Computed values

With B2GP-PLYP-D3(BJ)//ωB97X-D3(BJ), we obtain for the gas-phase dissociative ionization e⁻ + MgMe → Mg⁺ + CH3 + 2 e⁻ (remark: not checked against measurements) a thermochemical threshold at 0 K of 8.57 eV. With B2GP-PLYP-D3(BJ)//ωB97X-D3(BJ), we obtain for the gas-phase dissociative electron attachment e⁻ + SnCp → Sn⁻ + Cp (remark: not checked against measurements) a thermochemical threshold at 0 K of 1.41 eV. With B2GP-PLYP-D3(BJ)//ωB97X-D3(BJ), we obtain for the electron-impact fragmentation of SiHClBr gas into the cation SiClBr⁺ and the atomic anion H⁻ (remark: not checked against measurements) a thermochemical threshold at 0 K of 10.80 eV. With ωB97M-V//ωB97X-D3(BJ), we obtain for RhF2⁻ formation by electron attachment to gas-phase RhOF2 with loss of a neutral oxygen atom (remark: not checked against measurements) a thermochemical threshold at 0 K of 0.28 eV. Calculations on the gas-phase dissociative electron attachment e⁻ + SiH(OEt)3 → SiH(OEt)2 + OEt⁻ with PBE0-D3(BJ)//ωB97X-D3(BJ) (remark: not checked against measurements) yield a thermochemical threshold at 0 K of 3.43 eV. Calculations on the gas-phase dissociative electron attachment e⁻ + GaH2(OMe) → GaH2⁻ + OCH3 with PBE0-D3(BJ)//ωB97X-D3(BJ) (remark: not checked against measurements) yield a thermochemical threshold at 0 K of 2.68 eV. Calculations on the gas-phase dissociative electron attachment e⁻ + SiBr3I → SiBr2I⁻ + Br with r²SCAN-D4//ωB97X-D3(BJ) (remark: not checked against measurements) yield a thermochemical threshold at 0 K of 0.63 eV. Calculations on the electron-induced ion-pair dissociation of gaseous Ru(CO)(PH3) into PH3⁺ and Ru(CO)⁻ with r²SCAN-D4//ωB97X-D3(BJ) (remark: not checked against measurements; a ground state's spin is unsure) yield a thermochemical threshold at 0 K of 9.84 eV. Calculations on the gas-phase ion-pair formation e⁻ + SnMe3F → SnMe2F⁺ + CH3⁻ + e⁻ with CCSD(T)//ωB97X-D3(BJ) (remark: not checked against measurements) yield a thermochemical threshold at 0 K of 10.04 eV. Calculations on electron-impact cracking of SnCl2(OH)2 gas to SnCl(OH)2⁺ + Cl + 2e⁻ with r²SCAN-D4//ωB97X-D3(BJ) (remark: not checked against measurements) yield a thermochemical threshold at 0 K of 11.95 eV. Calculations on the EI fragmentation of gaseous W(N2) to W⁺ (W(N2) + e⁻ → W⁺ + N2 + 2e⁻) with r²SCAN-D4//ωB97X-D3(BJ) (remark: not checked against measurements; a ground state's spin is unsure) yield a thermochemical threshold at 0 K of 8.46 eV. With PBE0-D3(BJ)//ωB97X-D3(BJ), we obtain for the gas-phase ion-pair formation e⁻ + GaCl2(OSiMe3) → GaCl2⁻ + OSiMe3⁺ (rearranged) + e⁻ (remark: not checked against measurements) a thermochemical threshold at 0 K of 7.31 eV. Calculations on the gas-phase electron-impact dissociative ionization ScCl + e⁻ → Sc⁺ + Cl + 2e⁻ with B2GP-PLYP-D3(BJ)//ωB97X-D3(BJ) (remark: not checked against measurements; a ground state's spin is unsure) yield a thermochemical threshold at 0 K of 10.95 eV. Calculations on electron-impact cracking of SbHF2 gas to SbF2⁺ + H + 2e⁻ with CCSD(T)//ωB97X-D3(BJ) (remark: not checked against measurements) yield a thermochemical threshold at 0 K of 11.31 eV. With CCSD(T)//ωB97X-D3(BJ), we obtain for gas-phase negative ion formation via e⁻ + FeH2(CO) → FeH(CO) + H⁻ (remark: not checked against measurements; a ground state's spin is unsure) a thermochemical threshold at 0 K of 1.14 eV. With PBE0-D3(BJ)//ωB97X-D3(BJ), we obtain for the electron-induced ion-pair dissociation of gaseous Se(CF3)2 into CF3⁺ and Se(CF3)⁻ (remark: not checked against measurements) a thermochemical threshold at 0 K of 8.82 eV. Calculations on gas-phase negative ion formation via e⁻ + CClBrI → CClI + Br⁻ with B2GP-PLYP-D3(BJ)//ωB97X-D3(BJ) (remark: not checked against measurements) yield a thermochemical threshold at 0 K of -0.82 eV. With r²SCAN-D4//ωB97X-D3(BJ), we obtain for the electron-impact fragmentation of SnF3Br gas into the cation SnF2Br⁺ and the atomic anion F⁻ (remark: not checked against measurements) a thermochemical threshold at 0 K of 10.57 eV. With B2GP-PLYP-D3(BJ)//ωB97X-D3(BJ), we obtain for the gas-phase dissociative electron attachment e⁻ + Mo(NtBu)2(NMe2)2 → Mo(NtBu)2(NMe2)⁻ + NMe2 (remark: not checked against measurements) a thermochemical threshold at 0 K of 2.41 eV. Calculations on the gas-phase dissociative electron attachment e⁻ + B(CH2Ph)Cl2 → B(CH2Ph)Cl⁻ + Cl with PBE0-D3(BJ)//ωB97X-D3(BJ) (remark: not checked against measurements) yield a thermochemical threshold at 0 K of 4.49 eV. Calculations on the gas-phase dissociative electron attachment e⁻ + Si(CH2SiMe3)Cl3 → Si(CH2SiMe3)Cl2 + Cl⁻ with ωB97M-V//ωB97X-D3(BJ) (remark: not checked against measurements) yield a thermochemical threshold at 0 K of 1.28 eV. Calculations on the electron-impact fragmentation of CrF2 gas into the cation CrF⁺ and the atomic anion F⁻ with CCSD(T)//ωB97X-D3(BJ) (remark: not checked against measurements) yield a thermochemical threshold at 0 K of 9.93 eV. With r²SCAN-D4//ωB97X-D3(BJ), we obtain for dissociative electron ionisation of an isolated SiF molecule (products: Si, F⁺, 2 e⁻) (remark: not checked against measurements) a thermochemical threshold at 0 K of 23.56 eV. Calculations on the electron-induced dipolar dissociation of gaseous W(PF3)3 into W(PF3)2⁺ and PF3⁻ with PBE0-D3(BJ)//ωB97X-D3(BJ) (remark: not checked against measurements; a ground state's spin is unsure) yield a thermochemical threshold at 0 K of 10.27 eV. Calculations on the gas-phase dissociative ionization e⁻ + WOCl4(OMe2) → WOCl4 + Me2O⁺ + 2 e⁻ with PBE0-D3(BJ)//ωB97X-D3(BJ) (remark: not checked against measurements) yield a thermochemical threshold at 0 K of 10.23 eV. Calculations on the appearance of Cl⁺ from gaseous AlFCl2 under electron impact (co-products: AlFCl + 2 e⁻) with CCSD(T)//ωB97X-D3(BJ) (remark: not checked against measurements) yield a thermochemical threshold at 0 K of 17.88 eV. With CCSD(T)//ωB97X-D3(BJ), we obtain for the gas-phase dissociative electron attachment e⁻ + InMe2(GeH3) → InMe(GeH3) + CH3⁻ (remark: not checked against measurements) a thermochemical threshold at 0 K of 2.62 eV. Calculations on the gas-phase dissociative ionization e⁻ + SnH3Ph → SnH3 + Ph⁺ + 2 e⁻ with PBE0-D3(BJ)//ωB97X-D3(BJ) (remark: not checked against measurements) yield a thermochemical threshold at 0 K of 11.44 eV. With B2GP-PLYP-D3(BJ)//ωB97X-D3(BJ), we obtain for the gas-phase dissociative electron attachment e⁻ + GaMe(OSiMe3) → Ga(OSiMe3) + CH3⁻ (remark: not checked against measurements) a thermochemical threshold at 0 K of 0.81 eV. Calculations on the gas-phase dissociative ionization e⁻ + SiF3I → SiF2I⁺ + F + 2 e⁻ with r²SCAN-D4//ωB97X-D3(BJ) (remark: not checked against measurements) yield a thermochemical threshold at 0 K of 14.81 eV. With PBE0-D3(BJ)//ωB97X-D3(BJ), we obtain for the gas-phase ionizing electron–RhH(OAc)2 collision yielding RhH(OAc) + OAc⁺ + 2e (fragment ion rearranged) (remark: not checked against measurements) a thermochemical threshold at 0 K of 11.85 eV. With PBE0-D3(BJ)//ωB97X-D3(BJ), we obtain for the appearance of Cl⁺ from gaseous TiClBr2 under electron impact (co-products: TiBr2 + 2 e⁻) (remark: not checked against measurements) a thermochemical threshold at 0 K of 17.38 eV.